Compound	Space group	System	Method	Result
rhombohedral ScRbTe2	R-3m	-	r2SCAN	mean atomic volume 34 A^3/atom
tetragonal ZnPt2ScSr(100) surface	I-4m2	10.4 Å slab	OFR2	DOS within ~0.2 eV of E_F 0.445 states/eV per atom